DFT results

| formula | case | functional | remark | Bader atomic charge q(Ta) in the electronic ground state [e] | net Bader charge of the core-ionized tantalum atom, core-hole charge included [e] | peak-to-peak variation of the initial-state tantalum 4f7/2 shift among like atoms [eV] |
|---|---|---|---|---|---|---|
| adsorbate-free Ta (110) facet | surface Ta atom (bonded to 10 Ta, and to Cl of the adsorbate; 0.1 Å above the adsorbate-free surface's top heavy atom; one of 8 alike) beside reacted WCl5 (split into ClW (on Ta) and 4 × Cl (on Ta)), coverage 0.81 per nm² | r2SCAN on r2SCAN+rVV10 geometries | other products may be lower | 0.06 | -0.63 | 0.18 |